First-principles data

Crystal, Symmetry, Case, Method, Lowest Γ-point phonon frequency excluding acoustic modes (imaginary reported as negative) [cm^-1]
orthorhombic ordered InP0.75Sb0.25, "Amm2, no. 38", -, DFT (r2SCAN), 41.91
hunchunite (Au2Pb), -, +3.6% biaxial strain in the (110) plane, DFT (LDA), -29.11